{"formula": "beta-silicon nitride", "sg": "P63/m, No. 176", "case": "C-on-Si substitution", "xc": "DD-RSH-CAM", "minimum C–N interatomic distance in charge state -2 [Å]": 1.50, "off-center distance of the C dopant, charge state -2 [Å]": 0.92}
{"formula": "wurtzite InN", "sg": "P63mc", "case": "interstitial C", "xc": "DFT (r2SCAN)", "minimum C–N interatomic distance in charge state +4 [Å]": 1.23}
{"formula": "Al7BN8", "sg": "Cm", "case": "C on Al's site, an ordered alloy, on the 4b site with 4 N neighbours at a mean 1.90 Å", "xc": "DD-RSH-CAM", "minimum C–N interatomic distance in charge state +1 [Å]": 1.33, "off-center distance of the C dopant, charge state +1 [Å]": 0.39, "minimum C–N interatomic distance in charge state -1 [Å]": 1.51, "off-center distance of the C dopant, charge state -1 [Å]": 0.92}
{"formula": "ordered Sc0.125Al0.875N", "sg": "Cm, No. 8", "case": "C at an interstitial site, ordered phase of the alloy", "xc": "hybrid DFT (HSE06)", "minimum C–N interatomic distance in charge state +4 [Å]": 1.37, "minimum C–N interatomic distance in charge state +3 [Å]": 1.44, "minimum C–N interatomic distance in charge state +2 [Å]": 1.52, "minimum C–N interatomic distance in charge state +1 [Å]": 1.25, "minimum C–N interatomic distance in charge state 0 [Å]": 1.33, "minimum C–N interatomic distance in charge state -1 [Å]": 1.40}